Simulation summary

At the DFT-PBEsol level, a sheet of Ga6TeSe2S3 (-0.8% uniaxial strain along a shortest lattice vector) (remark: doubtful) shows an E$_{vac}$ − E$_{CBM}$ of 4.13 eV.
According to r2SCAN+rVV10, rhombohedral C$_2$Si$_5$ (R3m, No. 160) has a mean density of states in a window of roughly ±0.4 eV centred on E$_F$ of 0.216 states/eV per atom.
In experiments on unstrained BaTiO3 (tetragonal, P4mm), the band gap is 3.2 eV. According to B3LYP, tetragonal BaTiO$_3$ ((100) in-plane biaxial strain of -1.5%) has a calculated band gap of 3.55 eV.
According to DFT-r2SCAN, monoclinic ZnN$_4$H$_8$Br$_2$ (C2/m, No. 12) ((001) in-plane biaxial strain of +2%) has a volume of 10.6 A^3/atom.
According to RPBE, tetragonal NiAg$_2$Al$_3$ (P4/mmm, No. 123) ((001)-plane biaxial strain: +1.5%, cell clamped out of plane) has a mean density of states in a window of roughly ±0.2 eV centred on E$_F$ of 0.297 states/eV per atom.
According to MACE-MPA-0 (machine-learned potential), orthorhombic ordered Ba$_{0.5}$Sr$_{0.5}$Zr$_{0.5}$Ti$_{0.5}$O$_3$ (Pmm2, No. 25) (+1.5% [001] uniaxial strain) has a total energy per atom referenced to zero strain of 1.096 meV/atom and a σ (uniaxial, tension positive) of 1.562 GPa.
At the PET-OMAD-S (machine-learned potential) level, Sr2AsH (P4/mmm) (-3% biaxial strain in the (001) plane, other dimensions held) shows a total energy per atom referenced to zero strain of 16.25 meV/atom and a mean in-plane stress σ$_∥$ (positive = tensile) of -3.588 GPa.
According to PET-OMAD-S (machine-learned potential), trigonal ordered Ge$_{0.5}$Si$_{0.5}$C (P3m1, No. 156) has a ΔH$_f$ of 0.07 eV atom⁻¹.
According to DFT-PBEsol, tetragonal Cs$_2$AuPCl$_6$ (P4/mmm, No. 123) has a calculated band gap of 0.00 eV.
At the DFT-PBE level, a two-dimensional (2D) nanosheet of ordered GeSTe$_{0.5}$Se$_{0.5}$ (under an in-plane biaxial strain of -1.6%) shows a calculated band gap of 0.00 eV.
According to PET-OMat-S (machine-learned potential), tetragonal CuCoAl$_2$ (I4/mmm, No. 139) has an incompressibility of 144 GPa.
According to PET-MAD-S 1.6 (machine-learned potential), monoclinic Ti$_3$MoSi$_3$Ge (Pm, No. 6) has a volume of 14.8 A^3/atom.